- rhombohedral Mg1 Sb1 Se3 [R-3]: PBE+D3 conduction-band effective mass 0.50 m₀
- monoclinic Al2 Ga4 N1 P5 [C2]: DFT-PBEsol conduction-band effective mass 0.17 m₀
- trigonal Cd1 Mg2 O4 Zn1 [P3m1], (11-20) facet, 5.1-Å-thick slab: HSE06@PBE VBM depth below vacuum 6.8 eV
- tetragonal CrSi2 (chromium disilicide) [I4/mmm], (110) facet, 13.1-Å-thick slab: PW91 (remark: doubtful) vacuum work function 4.2 eV; vs measured: CrSi2 (C40, P6222): work function 3.9 eV